Calculated properties

| Crystal | System | Theory | Remark | Result |
|---|---|---|---|---|
| gaseous LaBr2(NH2) | name: amidodibromolanthanum | ωB97X-D3(BJ) | - | zero-point energy 0.689 eV; lowest harmonic wavenumber 16 cm-1; highest harmonic wavenumber 3614 cm-1 |
| gaseous SiBr(NMe2)2 | name: bromobis(dimethylamido)silicon | ωB97X-D3(BJ) | - | zero-point energy 4.578 eV |
| gaseous Hf(NEt2)3⁺ | singlet, rearranged, cation of: tris(diethylamido)hafnium | ωB97X-D3(BJ) | - | zero-point energy 11.425 eV |
| gaseous ZrF3Cl⁻ | doublet, anion of: chlorotrifluorozirconium | ωB97X-D3(BJ) | - | zero-point energy 0.164 eV; lowest harmonic wavenumber 82 cm-1; highest harmonic wavenumber 565 cm-1 |
| gaseous Mo(NtBu)2Cl2⁺ | doublet, cation of: bis(tert-butylimido)dichloromolybdenum | ωB97X-D3(BJ) | - | zero-point energy 6.975 eV |
| gaseous Si(NHtBu) | name: (tert-butylamido)silicon | ωB97X-D3(BJ) | - | zero-point energy 3.790 eV |
| gaseous MoCl(CO)2 | name: dicarbonylchloromolybdenum | ωB97X-D3(BJ) | a ground state's spin is unsure | zero-point energy 0.458 eV; lowest harmonic wavenumber 41 cm-1; highest harmonic wavenumber 2126 cm-1 |
| gaseous In(allyl)Me⁻ | singlet, anion of: (allyl)(methyl)indium | ωB97X-D3(BJ) | a structure keeps a stray imaginary mode | zero-point energy 2.758 eV |
| gaseous SiEtF3 | name: ethyltrifluorosilane | ωB97X-D3(BJ) | - | zero-point energy 2.063 eV |
| gaseous IrCp(C2H4)(CO)⁺ | doublet, cation of: carbonyl(cyclopentadienyl)(ethylene)iridium | ωB97X-D3(BJ) | - | zero-point energy 4.066 eV |
| gaseous Zn(allyl)Cl⁺ | doublet, cation of: (allyl)chlorozinc | ωB97X-D3(BJ) | - | zero-point energy 1.920 eV |
| gaseous SiMe(NHMe) | name: methyl(methylamido)silicon | ωB97X-D3(BJ) | - | zero-point energy 2.491 eV |
| gaseous LaCl2(OMe) | name: dichloro(methoxo)lanthanum | ωB97X-D3(BJ) | - | zero-point energy 1.169 eV; lowest harmonic wavenumber 31 cm-1; highest harmonic wavenumber 3090 cm-1 |
| gaseous C2F⁻ | singlet, anion of: fluoroethynyl radical | ωB97X-D3(BJ) | - | zero-point energy 0.231 eV |
| gaseous CH2Br | name: bromomethyl radical | ωB97X-D3(BJ) | - | zero-point energy 0.610 eV |
| gaseous Zn(SiH3)2⁺ | doublet, cation of: bis(silyl)zinc | ωB97X-D3(BJ) | - | zero-point energy 1.314 eV |
| gaseous WO2(NMe2)2⁺ | doublet, cation of: bis(dimethylamido)dioxotungsten | ωB97X-D3(BJ) | - | zero-point energy 4.628 eV |
| gaseous TiCl2(NMe2)2⁺ | doublet, cation of: dichlorobis(dimethylamido)titanium | ωB97X-D3(BJ) | - | zero-point energy 4.521 eV |
| gaseous ZrF4(PMe3)⁺ | doublet, cation of: tetrafluoro(trimethylphosphine)zirconium | ωB97X-D3(BJ) | - | zero-point energy 3.320 eV |
| gaseous Si(NHMe)⁺ | singlet, cation of: (methylamido)silicon | ωB97X-D3(BJ) | - | zero-point energy 1.484 eV; lowest harmonic wavenumber 143 cm-1; highest harmonic wavenumber 3538 cm-1 |
| gaseous Mo(NtBu)2(NMe2)2⁻ | doublet, anion of: bis(tert-butylimido)bis(dimethylamido)molybdenum | ωB97X-D3(BJ) | - | zero-point energy 11.288 eV |
| gaseous TiF2(NH3) | name: amminedifluorotitanium | ωB97X-D3(BJ) | - | zero-point energy 1.134 eV; lowest harmonic wavenumber 61 cm-1; highest harmonic wavenumber 3604 cm-1 |
| gaseous RhMe(CO)3⁻ | doublet, anion of: tricarbonyl(methyl)rhodium | ωB97X-D3(BJ) | - | zero-point energy 1.611 eV |
| gaseous WO2 | name: tungsten dioxide | ωB97X-D3(BJ) | - | zero-point energy 0.154 eV |
| gaseous Ir(OAc)2⁻ | singlet, anion of: bis(acetato)iridium | ωB97X-D3(BJ) | - | zero-point energy 2.810 eV |
| gaseous RuOBr2⁺ | doublet, cation of: dibromooxoruthenium | ωB97X-D3(BJ) | - | zero-point energy 0.140 eV |
| gaseous RhCl(CO)⁺ | doublet, cation of: carbonylchlororhodium | ωB97X-D3(BJ) | - | zero-point energy 0.253 eV |
| gaseous Ta(CH2Ph)Cl4 | name: (benzyl)tetrachlorotantalum | ωB97X-D3(BJ) | - | zero-point energy 3.416 eV |
| gaseous RuHCl2⁻ | triplet, anion of: dichlorohydridoruthenium | ωB97X-D3(BJ) | - | zero-point energy 0.217 eV |
| gaseous MgCp(SH)⁻ | doublet, anion of: (cyclopentadienyl)(sulfanyl)magnesium | ωB97X-D3(BJ) | - | zero-point energy 2.502 eV |
| gaseous VOF⁻ | quartet, anion of: fluorooxovanadium | ωB97X-D3(BJ) | - | zero-point energy 0.102 eV |
| gaseous InCl3(thf) | name: trichloro(tetrahydrofuran)indium | ωB97X-D3(BJ) | - | zero-point energy 3.361 eV |